Formula & Theory & Remark & Reaction barrier measured from the adsorbed reactant [eV] & ETS relative to the gas-phase reactant [eV] \\
\hline
elementary step Al(CH3)F2* → AlF2* + CH3* on Al-terminated γ-phase TiAl(110) & optB88-vdW//rev-vdW-DF2 & the same calculation in rev-vdW-DF2 missed its lab check; only an estimate, as no saddle converged & 0.83 & -1.09 \\